DFT results

With GGA-PBE, we obtain for orthorhombic MoTiP2 (010) (Imm2, no. 44) (t_film = 9.9 Å) a work function of 4.60 eV. Calculations on Co at the Fe position (Co(Fe)) in hexagonal Al9Fe2Ba (P6/mmm, no. 191) (1 out of 4) with SevenNet-0 (machine-learned potential) yield a substitution energy of -0.38 eV. Calculations on neutral antisite P on the Ga sublattice (P(Ga)) (site 2 of 5) in trigonal AlGa5P6 (P3m1, no. 156) (36 atoms per supercell, pure elements as reference) with SevenNet-0 (machine-learned potential) yield a formation energy of 1.26 eV. With GGA-PBEsol, we obtain for tetragonal CoMo (P4/mmm, no. 123) a formation energy of 0.00 eV per atom.